{"formula": "Mg2Zn8Se2Te3S5", "sg": "Pm", "xc": "LDA", "remark": "doubtful: it includes the strain energy of another functional's geometry", "enthalpy of mixing ΔH_mix from the R3m end members MgZn4SeTe4 and MgZn4SeS4 [meV per atom]": 6.487}
{"formula": "antiperovskite Fe3ZnC", "case": "neutral V_{C}, 35-atom supercell", "xc": "GGA-PBEsol", "DOS within ~0.4 eV of E_F [states/eV per atom]": 0.813, "near-E_F spin polarization [%]": -51.66, "net spin magnetisation per cell [μ_B]": 32.47, "maximum site-projected spin moment [μ_B]": 1.911}
{"formula": "Pt1 Se10 Sn2 V2", "sg": "Cm", "case": "sheet, number of layers: 2", "xc": "r2SCAN+rVV10", "remark": "not the ground state", "magnetization M [μB/atom]": 0.1}
{"formula": "Mn2Ge", "sg": "P63/mmc", "case": "(10-10) surface, 10.7 Å film", "xc": "r²SCAN", "remark": "doubtful", "work function [eV]": 4.3}
{"formula": "In1 S6 Ti3", "sg": "P-3m1", "xc": "rVV10", "DOS within ~0.4 eV of E_F [states/eV per atom]": 0.432}
{"formula": "Sc3AsTe", "sg": "P21/m", "case": "(100) surface, 19.2 Å film", "xc": "r2SCAN+SOC", "calculated band gap E_g [eV]": 0.0}
{"formula": "Co4 Ga3 Mg1", "sg": "R-3m", "case": "(11-20) surface, d_slab = 4.0 Å", "xc": "GGA-PBEsol", "mean NN distance [Å]": 2.431, "film thickness measured between the outermost atomic centers [Å]": 3.450, "shortest interatomic contact [Å]": 2.369}
{"formula": "1T-HfS2", "sg": "P-3m1", "case": "Li substituting for Hf, 1 in 9", "xc": "r2SCAN+rVV10", "remark": "doubtful: the moment doesn't fit the electron count, so bands are partly filled on this k-mesh", "net spin magnetisation per cell [μ_B]": 1.849, "maximum site-projected spin moment [μ_B]": 0.197}
{"formula": "Sn5Se5S", "sg": "C2/m", "case": "(100) surface, 12.2 Å film", "xc": "WC", "calculated band gap E_g [eV]": 0.0}
{"formula": "Pt1 Sr2 Zn7", "sg": "P-4m2", "case": "neutral V_{Zn} (site 5 of 5), 30-atom supercell", "xc": "r²SCAN", "DOS within ~0.4 eV of E_F [states/eV per atom]": 0.422}
{"formula": "Ag1 Bi2 Li1 Se4", "sg": "P2/m", "case": "neutral Ag_{Li}, supercell size: 32 atoms, reference: pure elements", "xc": "r2SCAN+SOC", "remark": "doubtful: it includes the strain energy of another functional's geometry", "formation enthalpy [eV]": 1.9}
{"formula": "Ag11 Sr3", "sg": "C2/m", "case": "La_{Sr} (16-fold site), on 1 of 6 sublattice sites", "xc": "HSE06", "energy of substitution [eV]": -0.2}
{"formula": "Al4 Ni1 Rh5", "sg": "P4/mmm", "case": "(110) surface, d_slab = 6.3 Å", "xc": "HSE06", "remark": "doubtful: it includes the strain energy of another functional's geometry", "surface energy γ [J m⁻²]": 2.1}
{"formula": "Cu2 Ge1 Te4 Zn1", "sg": "I-4", "case": "Cr_{Cu} (site 2 of 2), on 1 of 8 sublattice sites", "xc": "r²SCAN", "energy of substitution [eV]": 0.4}
{"formula": "Bi1 Mn1 O5 V1", "sg": "P-1", "xc": "r²SCAN", "maximum site-projected spin moment [μ_B]": 4.241}
{"formula": "Mg1 O3 Zn2", "sg": "C222_1", "case": "(110) surface, d_slab = 8.6 Å", "xc": "HSE06", "IP [eV]": 7.0}
{"formula": "Cs1 S2 Yb1", "sg": "R-3m", "case": "(11-20) surface, d_slab = 4.0 Å", "xc": "GGA-PBEsol", "remark": "4f levels left out", "CBM depth below vacuum [eV]": 2.2}
{"formula": "6H-perovskite Ba3CaRu2O9", "xc": "GAM", "remark": "not the ground state", "maximum site-projected spin moment [μ_B]": 1.300}
{"formula": "Al2 Ga3 Y1", "sg": "P-3m1", "case": "(10-10) surface, d_slab = 3.9 Å", "xc": "MS0", "remark": "doubtful", "DOS within ~0.2 eV of E_F [states/eV per atom]": 0.349}
{"formula": "ZrCuGa", "sg": "P-6m2", "case": "(11-20) surface, 8.3 Å film", "xc": "GGA-PBEsol", "remark": "doubtful: the cells may differ in a second way, such as a distortion that only some of them made, so their differences needn't come from the stated change", "surface energy γ [J m⁻²]": 2.1}
{"formula": "As3 Sc8 Se1 Te3", "sg": "R-3m", "case": "neutral Se_{As}, 30-atom supercell", "xc": "GGA-PBEsol", "DOS within ~0.4 eV of E_F [states/eV per atom]": 0.545}
{"formula": "V5Mn6Ga", "sg": "C2/m", "xc": "PBEsol+DMFT", "largest screened d-shell local moment in the paramagnetic phase [μ_B]": 0.619, "max. instantaneous d moment [μ_B]": 2.135}
{"formula": "AsTe2", "sg": "P-3m1", "case": "(10-11) surface, 15.0 Å film", "xc": "PBEsol+D3(BJ)", "work function [eV]": 4.6}
{"formula": "Ge2 Se1 Te1", "sg": "Pmc2_1", "xc": "LDA", "harmonic mean of the directional hole effective masses [mₑ]": 0.429}